DFT results

Sr8BiSb3O2 (space group Amm2) | PBEsol+D3(BJ) (remark: doubtful: it includes the strain energy of another functional's geometry) | formation energy -1.76 eV/atom
CaPbF6 (space group Fm-3m), V substituting for Pb, 1 in 4 | LC-ωPBE | total spin magnetic moment of the cell 1 Bohr magnetons | largest on-site spin moment 1.029 Bohr magnetons
CrIn2S4 (space group Imma) | DFT-PBEsol | average volume per atom 21.1 Å³/atom
Al3BAs3P (space group Cm) | DFT (r2SCAN) | density 3.640 g/cm3 | average distance from each atom to its closest neighbor 2.234 angstrom | lattice parameter a 12.63 angstrom | length of lattice vector b 3.805 angstrom | cell parameter along the c axis 6.686 angstrom | angle between the a and c axes of the conventional cell 99.47 deg
ScBiO3 (space group P21/c), (001) surface, 11.3 Å film | HSEsol+SOC | valence band maximum below the vacuum level 6.23 eV
HgZn2SeTe2 (space group Cm), point defect I_Te (site 3 of 4), doped with 12.5% iodine | DFT-PBEsol | calculated HOMO-LUMO energy gap ΔEHL 0.000 eV
ZrCuAl (space group P-62m) | EAM (force field) (remark: doubtful: it relaxed to a cell whose proportions differ from the given one's by over 8%; without LO-TO splitting) | highest Γ-point phonon frequency 356 1/cm
Mg3Ir2ZnSi2 (space group P3m1), neutral Ir vacancy (site 2 of 2), 32-atom cell, from the pure elements | DFT (r2SCAN) (remark: doubtful) | E_f 3.85 eV